Simulation summary

Compound & Space group & Method & Calculated electronic band gap [eV] \\
\hline
TiWAl₄ & Amm2 & DFT (PBEsol) & 0.00 \\